Calculated properties

Formula, Space group, Case, Functional, Density of states within about 0.4 eV of the Fermi level [states/eV per atom]
LiMg7, "P-6m2, #187", +0.5% biaxial strain in the (0001) plane, GGA-PBEsol, 0.398